Calculated properties

the reaction Si(CH3)(CHCH2)* → SiCHCH2* + CH3* on Al/Cu-terminated θ-CuAl2(101)
functional: rev-vdW-DF2
Si-C distance in the transition state (breaking bond): 2.40 Å
magnitude of the transition state's imaginary frequency (rigid slab): 307 cm-1
net Bader charge on the adsorbate in the transition state: -2.37 e
zero-point correction to the forward barrier: -0.05 eV